Simulation summary

optB88-vdW//r2SCAN+rVV10 gives the reaction Mo(CO)6 → Mo(CO)5* + CO* at a full inhibitor layer of butanethiol (bound by BuSH → C4H9S* + ½ H2; 5.6 per nm²), less one molecule per cell, on TiN(100) (clean surface) (cell footprint 1.78 nm²) (remark: not checked against measurements; a structure isn't fully relaxed; from a constrained structure, not a true saddle; the reference layer relaxed to a lower form) a ΔE‡ relative to the separated reactants of 2.17 eV, an activation barrier relative to the adsorbed state of 2.73 eV and a TS energy on the inhibited surface relative to that on the uninhibited surface, each at its best site of 2.99 eV.

transition-state theory on HSE06-D3(BJ)//r2SCAN+rVV10 gives the reaction [C7H18NO2Si]* + Ru(tmm)(CO)3 → [C7H18NO2Si]Ru(tmm)(CO)2* + CO (Ru(tmm)(CO)3 = tricarbonyl(trimethylenemethane)ruthenium) at a full inhibitor layer of (3-aminopropyl)triethoxysilane (bound by APTES + H* → SiC7H18NO2* + C2H6O; 0.7 per nm²) on methylated amorphous SiO2 with 2.8 Si-CH3/nm² and 1.4 OH/nm² (model of SiOCH) (cell footprint 1.45 nm², gas pressure set to 10 Pa) (remark: not checked against measurements; one patch of a glass that a learned potential made; the slab may have a lower form; with estimated vibrations) an E_a,des of the gaseous product at 250 °C (Arrhenius) of 0.17 eV and a log10[k_des(product) (s⁻¹)] at 250 °C of 12.3.

r2SCAN+rVV10 predicts that the reaction O-H* + LaCp3 → O-La(C5H5)2* + CpH (LaCp3 = tris(cyclopentadienyl)lanthanum) at a full inhibitor layer of butanethiol (bound by BuSH + OH* → C4H9S* + H2O; 3.3 per nm²), less one molecule per cell, on amorphous HfO2 with 6.7 OH per nm² (1.19 nm² cell) (remark: one patch of a glass that a learned potential made) has a QTAIM charge of the reacting O atom at the transition state of -1.28 e, a QTAIM charge of the reacting H atom at the transition state of 0.35 e, a QTAIM charge of the reacting La atom at the transition state of 1.93 e and a QTAIM charge of the reacting C atom at the transition state of -0.22 e.

transition-state theory on r2SCAN+rVV10 gives the reaction HfCp(NMe2)3 → C11H22HfN3* + H* (by C-H scission; HfCp(NMe2)3 = (cyclopentadienyl)tris(dimethylamido)hafnium) at a full inhibitor layer of butyl(dimethylamino)dimethylsilane (bound by SiMe2(nBu)(NMe2) → SiC8H20N* + ½ H2; 1.9 per nm²), less one molecule per cell, on clean Ru(0001) surface (cell footprint 1.57 nm², gas pressure set to 10 Pa) (remark: not checked against measurements; an unconfirmed saddle; the inhibitors move aside, over an unknown barrier; with estimated vibrations) an Arrhenius activation energy referenced to the adsorbed state at 250 °C of 0.50 eV, a log10 of the prefactor of the reaction from the adsorbed state in s⁻¹ at 250 °C of 13.1, a base-10 logarithm of the unimolecular rate constant from the adsorbed state in s⁻¹ at 250 °C of 8.3, a log10 of the reverse rate constant in s⁻¹ at 250 °C of 5.1 and a base-10 logarithm of the reactive sticking coefficient, 250 °C of 0.0.

transition-state theory on rev-vdW-DF2//r2SCAN+rVV10 gives the reaction HfCp(NMe2)3 → C11H22HfN3* + H* (by C-H scission; HfCp(NMe2)3 = (cyclopentadienyl)tris(dimethylamido)hafnium) at a full inhibitor layer of 1-octanethiol (bound by OctSH → C8H17S* + ½ H2; 6.1 per nm²), less one molecule per cell, on clean W(110) surface (cell footprint 1.48 nm², gas pressure set to 10 Pa) (remark: not checked against measurements; from a constrained structure, not a true saddle; with estimated vibrations) an Arrhenius activation energy referenced to the adsorbed state at 250 °C of 5.12 eV, a base-10 logarithm of the unimolecular rate constant from the adsorbed state in s⁻¹ at 250 °C of -41.1 and a base-10 logarithm of the reactive sticking coefficient, 250 °C of -56.2.

transition-state theory on rev-vdW-DF2//r2SCAN+rVV10 gives the reaction HfCp(OMe)3 → Hf(C5H5)(OMe)2* + OMe* (HfCp(OMe)3 = (cyclopentadienyl)trimethoxohafnium) at a full inhibitor layer of aniline (bound by aniline → C6H6N* + ½ H2; 5.4 per nm²), less one molecule per cell, on bare Cu(111) (1.48 nm² cell, gas at 10 Pa) (remark: not checked against measurements; a structure isn't fully relaxed; from a constrained structure, not a true saddle; the final products' energy is unknown; with estimated vibrations) a base-10 logarithm of the per-site net rate in s⁻¹ at 150 °C, assuming no competing reactions of -31.3, a base-10 logarithm of the per-site net rate in s⁻¹ at 250 °C, assuming no competing reactions of -26.1 and a base-10 logarithm of the per-site net rate in s⁻¹ at 350 °C, assuming no competing reactions of -22.5.

transition-state theory on rev-vdW-DF2//r2SCAN+rVV10 gives MoCl5 adsorbed on a full inhibitor layer of (dimethylamino)trimethylsilane (bound by SiMe3(NMe2) + H* → SiC3H9* + C2H7N; 3.4 per nm²) on Si(100)(2×1) saturated with one OH/H pair per dimer (all OH on one side of the row) (cell footprint 1.18 nm²) (remark: not checked against measurements; with estimated vibrations) an Arrhenius activation energy for molecular desorption (400 °C) of 0.47 eV, a decadic logarithm of the molecular desorption rate constant in s⁻¹ at 250 °C of 12.0 and a decadic logarithm of the molecular desorption rate constant in s⁻¹ at 400 °C of 13.1.